Calculated properties

| Crystal | Space group | Theory | Formation energy [eV per atom] |
|---|---|---|---|
| MoPN | Pmn21 | r²SCAN | -0.47 |